CaZn2P2 (space group No. 164) (at T = 600 K) was studied in r2SCAN meta-GGA, where its frequency below which heat is carried (50%) equals 64 cm-1 and its frequency below which heat is carried (90%) equals 122 cm-1. Within r2SCAN and HSE06, Zn4MnS5 (space group No. 156) is found to have a static dielectric constant of 8.1. Within r2SCAN meta-GGA, Cu2(OH)3Cl (space group No. 62) is found to have a highest phonon frequency of 3570 cm-1, a highest longitudinal phonon frequency at gamma of 3570 cm-1, a mean phonon frequency of 761 cm-1, a Debye temperature of the mean phonon frequency of 1460 K, a widest phonon gap of 2349 cm-1 and a zero point energy of 141.5 meV/atom. Electron carriers in ZrSn2O6 (space group No. 162) was studied in r2SCAN + spin-orbit coupling, where its highest power factor over relaxation time (with a coefficient of at least 100 microvolt per K, 300 K) equals 2.6 ×10¹⁰ W/(m K² s).